BeCdZn₂Te₄ in P4̄m2; DFT-PBEsol; elastic Debye temperature 220.5 K